an isolated pair of neutral Li and Cs atoms, lowest electronic state found, head-on collision, by centre-of-mass energy
functional: scalar-relativistic MP2
remark: not checked against measurements; less sure, as one determinant describes the pair poorly
distance of closest approach at 1 eV: 2.402 Å
distance of closest approach at 3 eV: 1.924 Å

HfO2 in the tetragonal P42/nmc phase with 6.25% aluminum and 6.25% tantalum substitution on the cation sublattice, lattice-matched to the polar phase's (001) plane under +2% biaxial strain, own minimum-energy orientation, cation disorder from a single Hf28Al2Ta2O64 SQS
functional: r2SCAN+rVV10
remark: the tetragonal cell is distorted, and is tetragonal only on average
average AIM (Bader) charge of Al: 2.59 e
average AIM (Bader) charge of Hf: 2.73 e
average AIM (Bader) charge of Ta: 3.04 e
average AIM (Bader) charge of O: -1.37 e

WO3 (tungsten trioxide) (space group P2_1/c, #14), arsenic incorporated on the oxygen sublattice (As_O), 4e position, CN = 2 (W), average neighbour distance 1.91 Å
functional: r²SCAN
arsenic Bader net charge at a total defect charge of +5: 1.92 e

a-In–Ga–Zn–O with cation ratio In:Ga:Zn = 1:4:1, Ga atom (bonded to 4 O; 3.65 Å from the defect) at interstitial H (charge -1; as H on metal; nearest metals Ga at 1.6 Å, Zn at 2.5 Å, Ga at 2.7 Å, In at 2.9 Å and In at 3.3 Å)
functional: HSE06 on r2SCAN geometries
remark: such values missed their lab check; a learned potential made the glass; usually not the lowest form at this charge; the sign means little, as η is near 1
⁷¹Ga quadrupole coupling constant (C_Q): -7.2 MHz

a-InGaZnO4 at a low density of 5.24 g/cm³, O atom (bonded to 2 In and 1 Zn; 3.98 Å from the defect) at an O vacancy holding one H (charge +1; as H on metal; the missing O was bonded to 2 Ga and 1 Zn; nearest metals Ga at 1.7 Å, Ga at 1.8 Å, Zn at 3.4 Å, Ga at 3.9 Å and In at 3.9 Å)
functional: LAK on r2SCAN geometries
remark: such values missed their lab check; a learned potential made the glass
C_Q(¹⁷O): 4.83 MHz

interstitial H in amorphous In-Ga-Zn oxide (In:Ga:Zn = 3:1:1)
functional: HISS
remark: a learned potential made the glass; not checked against measurements; in r2SCAN it would probably ionise first at some sites
σ of the lowest single-hop Em over sites (H transfer from metal to metal, charge -1): 0.35 eV

amorphous In-Ga oxide (In:Ga = 1:2), Ga atom (neighbours O at 1.86, 1.88 and 1.89 Å; nearest metal Ga at 3.05 Å; 1.75 Å from the defect) with the most spin in its sphere at an O vacancy (charge +1; the missing O was bonded to 1 In and 2 Ga; nearest metals Ga at 1.8 Å, Ga at 1.9 Å, In at 2.0 Å, Ga at 3.0 Å and Ga at 3.3 Å)
functional: HSE06 on r2SCAN geometries
remark: not checked against measurements; a learned potential made the glass; this method's Ga and In couplings were 30 to 70% too small in two measured radicals; the isotropic part lacks core polarization; this form is never the stable one in HSE06
isotropic component of the ⁶⁹Ga hyperfine coupling tensor: 1931 MHz
⁶⁹Ga hyperfine tensor principal component with the smallest absolute value: 1874 MHz
⁶⁹Ga hyperfine coupling Ayy (intermediate-magnitude principal value): 1876 MHz
⁶⁹Ga hyperfine coupling Azz (largest-magnitude principal value): 2043 MHz

initially clean amorphous HfO2 with 2.5 O atoms per nm² each replaced by 2 Cl, 1.20 nm² surface cell
functional: r2SCAN+rVV10
remark: a rebuilt layer, which a real surface needn't reach; from a provisional projection; one patch of a glass that a learned potential made
average ICOHP of the Cl-Hf bonds for added Cl coordinated to 2 Hf: -3.40 eV
⟨ICOBI⟩(Cl–Hf), added Cl, CN_Hf = 2: 0.51

gaseous Pd(O2CH), name: (formato)palladium
functional: ωB97X-D3(BJ)
distance between the central Pd atom and a coordinating O atom: 2.181 Å
angle subtended at Pd by two O atoms: 61 deg

an N vacancy near the interface of SiO2 on Si3N4, 3.1 Å into the amorphous Si3N4 from interface 1, at a site bonded to 3 Si
functional: HISS
remark: one site in one model; shallow levels aren't counted
q(EF = E_VBM), a-Si3N4: 3 e
stable charge state at the CBM of amorphous Si3N4: -4 e

MoO2(CH3)Cl adsorbed on the Mo (110) facet
functional: rev-vdW-DF2
Bader charge on the adsorbate (net): -2.35 e
work function shift on adsorption at 1 adsorbate per 1.12 nm²: -0.45 eV
highest harmonic wavenumber of the adsorbate: 3008 cm-1

substitutional I at a site 3.1 Å below the W(100) surface
functional: RPBE on rescaled rev-vdW-DF2 geometries
remark: the same calculation in rev-vdW-DF2 missed its lab check on pure metals
E_sub (I from HI(g) − ½H2(g), W to W(s)): 5.32 eV
E_segr from a like site at 4.6 Å depth to this site (negative if exothermic): -0.59 eV

a-SiO2 functionalized with OH at 4.1 groups/nm², O atom (in C2H7OSi; bonded to H and Si; accepting an H bond from O) of the adsorbed product of the step O-SiMe2(NMe2)* + H2O → O-SiMe2(OH)* + HNMe2 (earlier: SiMe2(NMe2)2 binds at O-H and loses NMe2 as HNMe2), adsorption density 0.69 nm⁻²
functional: PBEsol ΔSCF on r2SCAN+rVV10 geometries
remark: not checked against measurements; one small patch, and a learned potential made the glass; the surface is metastable, as it has a lower form; the product may have lower forms
EB(O 1s) − EB(O 1s of O bonded to 2 H in gas-phase H2O): -1.33 eV

antipolar o-HfO2 (Pbca) with 3.12% Mg cation substitution compensated by 1.56% vacancies on the O sublattice, lattice-matched to the polar phase's (111) plane under -1% biaxial strain, own minimum-energy orientation, cation disorder from a single Hf31MgO63 SQS
functional: r2SCAN+rVV10
average AIM (Bader) charge of Mg: 1.77 e
average AIM (Bader) charge of Hf: 2.73 e
average AIM (Bader) charge of O: -1.37 e

an N dangling bond (backed by three Ga) near the interface of Al2SiO5 on GaN(0001), 1.1 Å into the GaN from interface 2, the N face, (000-1), of GaN against Al2SiO5, total charge 0, reaction: among the atoms of N• + H2, a step that breaks N-H and forms N-H
functional: r²SCAN
remark: one path at one site in one model; a more direct path may be much lower; not checked against measurements
ETS relative to neutral DB + H2(g): 0.84 eV

the gas-phase dissociation CoClBr2 → CoBr2 + Cl
functional: CCSD(T)//ωB97X-D3(BJ)
remark: not checked against measurements; some of this molecule's thresholds have a large triples correction
BDE(0 K): 1.90 eV

cobalt ad-atom on a single freestanding sheet of 2H-phase WSe2
functional: dielectric-dependent range-separated hybrid r2SCAN
remark: such values missed their lab check
ε(+1/0) − Ev: 1.39 eV
Ec − ε(+1/0): 1.18 eV
ε(+1/0) vs. vacuum: -4.37 eV

bare C54-TiSi2(001), surface Si atom (bonded to 2 Si and 2 Ti, and to N of the adsorbate; 0.2 Å above the adsorbate-free surface's top heavy atom) beside intact adsorbed N2, coverage 0.64 per nm²
functional: r2SCAN on r2SCAN+rVV10 geometries
remark: the thin slab distorts; the surface is metastable, as it has a lower form; a bond of the surface opens
atoms-in-molecules (AIM) charge on Si in the ground state: 0.48 e
Bader charge of Si with the core hole (hole charge included): -0.20 e

an extra Ga atom in hydrogenated amorphous silicon carbide (SiC:H) with 42% H, charge +1, mean over cells' lowest sites
functional: r²SCAN
remark: this method missed its lab check; the glass is a bond-switching model
separation of the gallium atom from its closest neighbor: 2.00 Å

bare TiN(100) surface, C atom (bonded to 3 H and O) of intact adsorbed MeOH, adsorption density 0.86 nm⁻²
functional: r2SCAN on r2SCAN+rVV10 geometries
atoms-in-molecules (AIM) charge on C in the ground state: 0.48 e
Bader charge of C with the core hole (hole charge included): -0.72 e
Bader electrons gained by the adsorbate upon core-hole creation (overestimates the charge transfer): 0.67

a-In–Ga–Zn–O with cation ratio In:Ga:Zn = 2:1:1, O atom (bonded to 2 In, 1 Ga and 1 Zn at 1.91 to 2.26 Å), undefected host, quenched structure no. 5
functional: r2SCAN with semicore states
remark: such values missed their lab check; a learned potential made the glass; the sign means little, as η is near 1
C_Q(¹⁷O): -2.29 MHz

the aqueous cleavage of the Ga-O bond of Ga(OH)2(H2O)-OGa(OH)2(H2O) (a cluster model of Ga2O3) by NH2OH (by its O), 3 further explicit waters, etchant at 1 mol/L, a path on which the metal first binds the new group
functional: LC-ωPBE-D3(BJ)/SMD//B3LYP-D4
remark: this method missed its lab check; includes the metal's uptake of water; the metal may hold too few waters; forms with a further bridge, which can be much lower, were left out
relative free energy of the product complex (PC) at 25 °C, with the sum of the isolated reactants set to zero: 4.9 kJ/mol

monoclinic (P21/c) HfO2 with La on 12.5% and Ti on 6.25% of cation sites and compensating vacancies on 3.12% of O sites, stress-free, Hf26La4Ti2O62 SQS supercell, one configuration
functional: r2SCAN+rVV10
remark: not checked against measurements
ε∞ (mean): 4.65

Pca2₁ ZrO2 with 3.12% Ba on cation sites, compensated by vacancies on 1.56% of O sites, (111)-oriented film, ε = +3% (biaxial), one Zr31BaO63 special quasirandom structure, monodomain, x1 along the long cell axis, x3 along P referenced to fluorite
functional: r²SCAN
remark: not checked against measurements
second-order elastic constant C44: 65 GPa
second-order elastic constant C55: 19 GPa
second-order elastic constant C66: 67 GPa